DFT results

transition-state theory on ωB97M-V//r²SCAN+rVV10 predicts that tetrakis(dimethylamido)hafnium adsorbed on a full inhibitor layer of butylamine (bound by BuNH2 + OH* → C4H10N* + H2O; 4.2 per nm²), less one molecule per cell, on amorphous HfO2 with 6.7 OH per nm² (1.19 nm² cell, gas at 10 Pa) (remark: not checked against measurements; one patch of a glass that a learned potential made; the adsorbed precursor has a lower state, perhaps behind a barrier; with estimated vibrations) has a log10 of the equilibrium fractional coverage by the intact molecule at 250 °C, ignoring reactions of -6.8.

rev-vdW-DF2//r²SCAN+rVV10 gives the reaction O(surface) + Cl2(g) → 2 Cl(surface) + 1/2 O2(g) on initially bare bixbyite Y2O3(111), after replacing 3.1 O per nm² by 2 Cl each (1.94 nm² cell) (remark: not checked against measurements; a rebuilt layer, which a real surface needn't reach) an average reaction energy from zero to this coverage of -2.21 eV.

r²SCAN on r²SCAN+rVV10 geometries predicts that reacted SF4 (split into F3S (on Ru) and F (on Ru)) on Ru(0001), with a quarter layer of O in hcp hollows (2×2) (coverage 0.99 per nm²) (remark: other products may be lower) has a work function (WF) of the surface with the adsorbed species of 5.34 eV.

PBEsol (partly with r²SCAN force constants) + T-matrix and Boltzmann transport gives Ru on Si's site in zinc-blende GeSi in F-43m (ordered model, neutral) (remark: the same calculation in r2SCAN missed its lab check; from a small supercell, whose images affect the defect strongly; the real, disordered material conducts heat much less well) a concentration of defects at which the phonon thermal conductivity at 300 K falls by 10% of 3e+18 cm^-3 and a concentration of defects at which the phonon thermal conductivity at 300 K falls by 50% of 6.8e+19 cm^-3.

harmonic transition-state theory on RPBE//rev-vdW-DF2 gives the splitting of adsorbed C2 into 2 adsorbed carbon atoms on the (111) surface of iridium a base-10 logarithm of the forward reaction rate constant in s⁻¹ at 200 °C of 2.7, a base-10 logarithm of the forward reaction rate constant in s⁻¹ at 300 °C of 4.4, a base-10 logarithm of the forward reaction rate constant in s⁻¹ at 400 °C of 5.7 and a base-10 logarithm of the per-site reverse rate constant in s⁻¹ at 300 °C and unit coverages of -2.9.

B2GP-PLYP-D3(BJ)//ωB97X-D3(BJ) predicts that the gas-phase dissociative electron attachment e⁻ + SiF2(SMe) → SiF(SMe) + F⁻ (remark: not checked against measurements) has a 0 K thermochemical threshold energy of 1.28 eV.

HSE06 on r²SCAN geometries predicts that an H atom (neighbours Ga at 1.82 Å (which has 3 O); nearest O at 2.50 and 2.68 Å; H at 0.884 Å) at an O vacancy holding two H (charge +1; as H2; the missing O was bonded to 2 In, 1 Ga and 1 Zn; nearest metals Zn at 2.2 Å, Ga at 2.3 Å, In at 2.6 Å, In at 2.6 Å and Ga at 3.2 Å) in amorphous InGaZnO4 with a low mass density of 4.75 g cm⁻³ (remark: a learned potential made the glass; this form is never the stable one in HSE06) has an integrated s spin density within the atom's PAW sphere of 0.017 electrons.

RPBE//rev-vdW-DF2 gives I/RhAl(110) adlayer system with atomic I on the mixed Al/Rh termination (periodic surface cell of 1.01 square nanometres) (remark: not checked against measurements; at best metastable in rev-vdW-DF2) an average formation energy per adsorbate at a coverage of 8.9 nm⁻², relative to gas-phase I2 of -0.47 eV.

harmonic transition-state theory on r²SCAN+rVV10//rev-vdW-DF2 predicts that the reaction Sc(MeCp)3* → Sc(cyclo[C(CH2)CHCHCHCH])(MeCp)2* + H* on Al/Sc-terminated Al3Sc(111) (remark: the same calculation in rev-vdW-DF2 missed its lab check on barriers) has a base-10 logarithm of the forward reaction rate constant in s⁻¹ at 200 °C of 1.5, a base-10 logarithm of the forward reaction rate constant in s⁻¹ at 300 °C of 3.6, a base-10 logarithm of the forward reaction rate constant in s⁻¹ at 400 °C of 5.0 and a log10 of the reactive sticking coefficient at 300 °C of -1.6.

scalar-relativistic Hartree-Fock gives an isolated system of one neutral zirconium atom and one neutral technetium atom (collision: head-on, energy: CM frame, electronic state: lowest found) (remark: not checked against measurements) a r_min(E = 3 eV) of 1.850 Å, a r_min(E = 10 eV) of 1.576 Å, a r_min(E = 30 eV) of 1.362 Å, a r_min(E = 100 eV) of 1.123 Å, a r_min(E = 300 eV) of 0.906 Å and a r_min(E = 1000 eV) of 0.667 Å.

r²SCAN+rVV10 gives an unsupported 8-cation-layer (101) slab cleaved from ferroelectric o-Hf0.5Zr0.5O2 (Pca21) (polar c axis, layer-by-layer Hf/Zr ordering, 4 adsorbed H2O per face per 37 Å² surface unit cell) (remark: not checked against measurements; it may have no barrier to the lower form; only metastable) an avg. bond length (cation layer no. 1 from the +P surface) of 2.118 Å, an avg. bond length (cation layer no. 2 from the +P surface) of 2.128 Å, an avg. bond length (cation layer no. 3 from the +P surface) of 2.132 Å, an avg. bond length (cation layer no. 4 from the +P surface) of 2.124 Å, an avg. bond length (cation layer no. 5 from the +P surface) of 2.129 Å and an avg. bond length (cation layer no. 6 from the +P surface) of 2.126 Å.

ωB97M-V/SMD//B3LYP-D4 with 12 explicit outer waters predicts that the C2H3N molecule in water (singlet; ligand, in any protonation state: acetonitrile) has an avg. total IAO charge on outer H₂O of -0.06 e.